Computed values

When Au$_{12}$InSn$_2$ in I4/m, No. 87 is calculated with r2SCAN, the energy of formation is -0.04 eV/atom.
We ran SevenNet-l3i5 (machine-learned potential) on T′-phase La$_2$CuO$_4$ and found that its energy of formation is -2.65 eV/atom.
We ran PBEsol on SrSnSe$_2$ in P4/mmm, No. 123 and found that its calculated band gap is 0.00 eV.
When Cd$_2$SnHg$_3$Te$_6$ in Cm, No. 8 (at 6 GPa) is calculated with SG4, the calculated band gap is 0.00 eV.
When Ga7P2As3Sb2 in Cm (at 1 GPa) is calculated with PBEsol, the calculated band gap is 0.18 eV.
When CuAgC$_8$N$_6$ in Cm, No. 8 is calculated with rev-vdW-DF2 (remark: doubtful), the mean electron mass is 3.91 m_e.
When CsTiSe$_2$ in C2/c, No. 15 (-1% biaxial strain in the (100) plane) is calculated with r2SCAN (remark: doubtful), the mean electron mass is 1.88 m_e.
We ran r2SCAN on ReTiSe$_4$ in Cmmm, No. 65 and found that its volume is 21.6 Å³/atom.